crystal & space group & case & theory & result \\
\hline
W4GaAlC2 & P-6m2 & -0.5% uniaxial strain along [0001] & SCAN & D(E) averaged from about 0.2 eV below to about 0.2 eV above EF 0.498 states/eV per atom \\
SrPbNb2O6 & No. 123 & - & DFT (PBE) & D(E) averaged from about 0.2 eV below to about 0.2 eV above EF 0.326 states/eV per atom \\
ordered W0.25Mo0.75N & No. 12 & - & DFT (PBE) & D(E) averaged from about 0.2 eV below to about 0.2 eV above EF 0.464 states/eV per atom; GH 228.1 GPa; aggregate Young's modulus Y (VRH) 563.9 GPa \\
SnZnSeTe & No. 123 & - & DFT (PBE) & D(E) averaged from about 0.2 eV below to about 0.2 eV above EF 0.306 states/eV per atom; average Fermi velocity 6.948 10⁵ m/s \\